lone Ru adatom at a step of Cu(100) whose edge runs along a close-packed row
functional: transition-state theory on RPBE with r2SCAN+rVV10's prefactor
remark: the same calculation in r2SCAN+rVV10 missed its lab check on barriers; the adatom is metastable, as it's lower once it enters or rearranges the surface; the prefactor is assumed, and may be tenfold off
frequency per pathway of exchange descent at the step edge at 25 °C: 5.5e+06 s⁻¹
frequency per pathway of exchange descent at the step edge at 100 °C: 8.1e+07 s⁻¹
frequency per pathway of exchange descent at the step edge at 250 °C: 1.8e+09 s⁻¹
frequency per pathway of exchange descent at the step edge at 400 °C: 9.8e+09 s⁻¹

isolated ruthenium adatom at an A step on Ru(0001)
functional: transition-state theory on r2SCAN+rVV10 with PBEsol's prefactor
remark: this method missed its lab check on barriers; the slab's magnetism may be an artefact; the prefactor is assumed, and may be tenfold off
frequency per pathway of exchange descent at the step edge at 25 °C: 20000 s⁻¹
frequency per pathway of exchange descent at the step edge at 100 °C: 900000 s⁻¹
frequency per pathway of exchange descent at the step edge at 250 °C: 7e+07 s⁻¹
frequency per pathway of exchange descent at the step edge at 400 °C: 7.8e+08 s⁻¹

one Mo adatom at the triangular-microfaceted B step of the Rh(111) surface
functional: transition-state theory on RPBE with PBEsol's prefactor
remark: the same calculation in r2SCAN+rVV10 missed its lab check on barriers; the adatom is metastable, as it's lower once it enters or rearranges the surface; the prefactor is assumed, and may be tenfold off; only a scale, as the barrier is under 3 kT
frequency per pathway of exchange descent at the step edge at 25 °C: 2.4e+11 s⁻¹
frequency per pathway of exchange descent at the step edge at 100 °C: 4.1e+11 s⁻¹
frequency per pathway of exchange descent at the step edge at 250 °C: 7.5e+11 s⁻¹
frequency per pathway of exchange descent at the step edge at 400 °C: 1.1e+12 s⁻¹